DFT results

Calculations on Sc11Zn4In9 (space group Cmmm) with r2SCAN yield a net magnetic moment μ of 0.00 Bohr magnetons per atom.
Calculations on Ba3CoN2F (space group P4/mmm) with r2SCAN yield a net magnetic moment μ of 0.00 Bohr magnetons per atom.
With r2SCAN, we obtain for Ni2FeSe4 (space group C2/m) a net magnetic moment μ of 0.25 Bohr magnetons per atom.
With r2SCAN, we obtain for Hf6CoTe2 (space group P-62m) a net magnetic moment μ of 0.00 Bohr magnetons per atom.
Calculations on Tl2CuCdF6 (space group I4/mmm) with r2SCAN+U yield a net magnetic moment μ of 0.00 Bohr magnetons per atom.
With r2SCAN, we obtain for MoMnPd4 (space group P4/mmm) a net magnetic moment μ of 0.00 Bohr magnetons per atom.
With r2SCAN+rVV10, we obtain for Rb3Np2ZrSe6 (space group C2/m) a net magnetic moment μ of 0.75 Bohr magnetons per atom.
With r2SCAN, we obtain for La3NiAu (space group C2/m) a net magnetic moment μ of 0.12 Bohr magnetons per atom.
Calculations on KSnVSe4 (space group Pm) with r2SCAN+rVV10 yield a net magnetic moment μ of 0.00 Bohr magnetons per atom.
Calculations on MnPt2Zn2 (space group Cmmm) with r2SCAN yield a net magnetic moment μ of 0.00 Bohr magnetons per atom.
With r2SCAN, we obtain for Ra3Re2O9 (space group R-3m) a net magnetic moment μ of 0.14 Bohr magnetons per atom.
Calculations on MoFeNi (space group C2/m) with r2SCAN yield a net magnetic moment μ of 0.70 Bohr magnetons per atom.